CaV₂O₆ (calcium metavanadate) (I4/mmm) / G0W0@r2SCAN / computed min. direct gap (G0W0, incl. SOC) 3.13 eV / computed energy of the minimum direct gap above Eg in G₀W₀ with SO coupling 0.89 eV
defect chalcopyrite zinc aluminum telluride / G0W0@r2SCAN (with r2SCAN's spin-orbit coupling added) / computed min. direct gap (G0W0, incl. SOC) 2.74 eV / computed energy of the minimum direct gap above Eg in G₀W₀ with SO coupling 0.00 eV
SrGe(BO₃)₂ (R3̄) / G0W0@r2SCAN (with r2SCAN's spin-orbit coupling added) / computed min. direct gap (G0W0, incl. SOC) 8.02 eV / computed energy of the minimum direct gap above Eg in G₀W₀ with SO coupling 0.32 eV
BiBr₃ (bismuth(III) bromide) (R3̄c) / G0W0@r2SCAN (with r2SCAN's spin-orbit coupling added) / computed min. direct gap (G0W0, incl. SOC) 1.99 eV / computed energy of the minimum direct gap above Eg in G₀W₀ with SO coupling 0.00 eV